formula & space group & system & method & remark & result \\
\hline
amorphous Ga-Zn oxide (Ga:Zn = 1:5) & - & Zn atom (bonded to 4 O; 3.48 Å from the defect) at an O vacancy (charge +2; the missing O was bonded to 1 Ga and 2 Zn; nearest metals Zn at 2.2 Å, Zn at 2.3 Å, Ga at 2.7 Å, Ga at 3.1 Å and Zn at 3.3 Å) & LAK on r2SCAN geometries & such values missed their lab check; a learned potential made the glass; includes a lasting rearrangement of the glass & ⁶⁷Zn quadrupole coupling constant (C_Q) -13.2 MHz \\
amorphous InZnO_x (In/Zn = 1/3) & - & Zn atom (bonded to 4 O at 1.95 to 2.04 Å), defect-free, quenched sample 5 & r2SCAN & such values missed their lab check; a learned potential made the glass & ⁶⁷Zn quadrupole coupling constant (C_Q) 17.2 MHz; ηQ 0.37 \\
α-quartz SiO2 & P3221 & C on Si's site next to a vacancy of O, net spin 0 μB at charge 0 and 1 μB at charge -1, in a metastable form at charge 0 & HISS & it has rearranged away from the named sites; such values missed their lab check & Eem for electron capture at q = 0 (vertical, if radiative) 1.39 eV; vertical photoionization energy for electron emission from charge state -1 4.80 eV; vertical PL energy, valence band hole captured by the defect at q = -1 4.17 eV; vertical photoionisation energy for hole release from charge state 0 7.58 eV \\
O-site Cl dopant in a-InGaZnO4 & - & mean over sites & HISS + transition-state theory with r2SCAN prefactors & a learned potential made the glass; not checked against measurements; a lower hop is often missed; one hop doesn't show how mobile it is & log10 of the lowest-barrier hop rate per second, charge +1, Cl moving to another site, at 100 °C -11.9; log10 of the lowest-barrier hop rate per second, charge +1, Cl moving to another site, at 250 °C -4.7; log10 of the lowest-barrier hop rate per second, charge +1, Cl moving to another site, at 400 °C -0.7 \\
bare TiN (100) substrate & - & Si atom (bonded to Ti of the surface) of intact adsorbed SiI4, coverage 0.86 per nm² & RPBE ΔSCF on r2SCAN+rVV10 geometries & its lab check passed, but had no case like this; partly dissociated, with a bond stretched by over 18%; at best metastable, as a reacted form is lower & Si 2p3/2 binding energy (referenced to the Fermi level, calibrated to one measured line) 99.50 eV \\
one CO2 molecule on suspended monolayer h-BN containing an 16-atom pore of four rings fused as in pyrene, edged by 10 atoms each terminated with one H & - & the relaxed defect's two sides differ, and one is called the upper & HSE06-D3(BJ) on r2SCAN+rVV10 geometries & r2SCAN+rVV10 missed its lab check on the few such cases measured; partly strain, at r2SCAN+rVV10's lattice constant & permeation barrier measured from the upper-side physisorbed state 0.083 eV \\
Si(111) surface with all other sites capped by H & - & loss peak (mostly the Ge-H stretch of GeH bonded to three Si) in the infrared difference spectrum (after less before, reacting groups only, field normal to the surface, 20 cm-1 line width) of the step Cl* + H* → HCl(g) (at two neighbouring top atoms (Ge-Cl and Ge-H)), 1.2 nm² cell & r2SCAN+rVV10 & not checked against measurements; the product may have lower forms & infrared (IR) absorption intensity lost per simulation cell, as for one line of the same height 16 km/mol \\
surface reaction Si2H6_ads → SiH3SiH2_ads + H_ads on Mo(321) with 5.4 × 10¹⁴ cm⁻² of preadsorbed Si & - & 1.11 nm² cell & harmonic transition-state theory on RPBE//rev-vdW-DF2 & an adsorbate has partly split; it may split as it lands & log10(kf/s⁻¹) at 200 °C 11.7; log10(kf/s⁻¹) at 300 °C 11.9; log10(kf/s⁻¹) at 400 °C 12.1 \\